V5Ru (No. 65), biaxially strained by -0.75% in the (100) plane | r²SCAN | calculated electronic band gap: 0.00 eV
AcCuF6 (No. 12), under 10 GPa pressure | DFT-LDA | largest on-site spin moment: 1.045 μ_B
Au3SnBiSb (No. 63) | r2SCAN-L | DOS near E_F (about ±0.4 eV): 0.462 states/eV per atom
Al2PSb (No. 156), [11-20] axis strained uniaxially by +3% | TM | atomic volume: 24.6 Å³/atom
NbNi5 (No. 65) | r2SCAN+rVV10 | formation energy from the elements: -0.15 eV per atom
SrCa3S4 (No. 123), [110] axis strained uniaxially by +1.5% | DFT-LDA | elastic strain energy: 1.958 meV atom⁻¹ | axial stress under uniaxial loading (tensile positive): 1.974 GPa
Y6LuScO2 (No. 225) | LAK | calculated electronic band gap: 0.00 eV
Cd4Zn3S6Se (No. 160), biaxially strained by -0.5% in the (0001) plane | r²SCAN | elastic strain energy: 0.388 meV atom⁻¹ | mean in-plane normal stress in the tension-positive convention: -0.542 GPa
wurtzite HgS (P63mc) | revPBE0 | calculated electronic band gap: 1.24 eV [experimental value: HgS (P3121): band gap = 2.1 eV (red form)]
Sn2GeSe3 (No. 156), +1.6% (11-20) biaxial strain, out-of-plane dimension fixed | GGA-PBEsol | mean distance to the closest neighbouring atom: 2.830 angstrom | shortest Ge–X distance (X in the first shell): 2.738 angstrom | longest Ge–X distance (X = first-shell neighbor): 3.015 angstrom
BaIr2P2 (No. 139) | GGA-PBEsol | formation energy from the elements: -0.90 eV per atom
In3Al3NP5 (No. 156), ε = +1.5% along [1-100], all other strain components zero | GGA-PBEsol | calculated electronic band gap: 0.00 eV
SrCa2SSe2 (No. 71), biaxially strained by -2.4% in the (001) plane | r²SCAN | elastic strain energy: 11.04 meV atom⁻¹ | mean in-plane normal stress in the tension-positive convention: -2.853 GPa
CoCuAl2 (Imm2) | r²SCAN | DOS near E_F (about ±0.2 eV): 0.364 states/eV per atom | average v_F: 4.456 10⁵ m/s | arithmetic mean of the Voigt and Reuss shear moduli: 55.80 GPa | Hill-averaged Young's modulus: 150.1 GPa | Poisson's ratio (Hill): 0.345 | aggregate compressional wave velocity V_P: 6.261 km s⁻¹
Co3Al (I4/mmm) | HSE (remark: doubtful) | atomic volume: 12.0 Å³/atom
SiSn (P63mc), -2% biaxial strain in the (0001) plane | DFT-LDA | atomic volume: 25.9 Å³/atom
AcGaF6 (No. 166) | PET-MAD-S 1.6+D3(BJ) (machine-learned potential) (remark: without LO-TO splitting) | ω_max(Γ): 603 cm⁻¹
ScIn3Se6 (No. 160) | HSE06+D3(BJ) | calculated electronic band gap: 0.94 eV
LaLuCo2Si2 (No. 74) | GGA-PBEsol | B_0: 66 GPa
Mg2Hg3Se3Te2 (No. 160), biaxially strained by +1.5% in the (0001) plane | PBEsol+D3(BJ) | calculated electronic band gap: 0.00 eV
CaMg5Se6 (No. 12), under 4 GPa pressure | r²SCAN | ε(0): 14.1
Ni2B (C2/m) | r2SCAN-L | DOS near E_F (about ±0.2 eV): 0.467 states/eV per atom
B4N3P (Cm) | r²SCAN | formation energy from the elements: -0.68 eV per atom
YAgAu2 (No. 123), using the YRhAu2 cell parameters | GGA-PBEsol | DOS near E_F (about ±0.2 eV): 0.643 states/eV per atom | average v_F: 5.251 10⁵ m/s